crystal  space group  functional  average DOS within approximately ±0.2 eV of the Fermi level [states/eV per atom]
RhAu2Zn3  P4/mmm  HISS  0.192